When Au2Ge (P6_3/mmc) (fixed Au2In cell) is calculated with GGA-PBEsol, the mean distance to the nearest neighbour is 2.781 Å and the mean distance from the Ge site to its 11 nearest neighbours is 2.954 Å.
When TiPBr (P3m1) (biaxially strained by -1% in the (0001) plane) is calculated with HSE06 hybrid DFT, the calculated smallest direct gap is 1.981 eV.
When tetragonal BaTiO3 (P4mm) (+2.4% strain along [001], no Poisson relaxation) is calculated with rigid-ion Morse (force field) (remark: doubtful), the energy relative to the unstrained cell is 4.884 meV/atom and the uniaxial stress, positive in tension is 4.871 GPa.
When PbSnBi2 (P3m1) (biaxially strained by +1.5% in the (0001) plane) is calculated with PW91, the calculated band gap is 0.00 eV.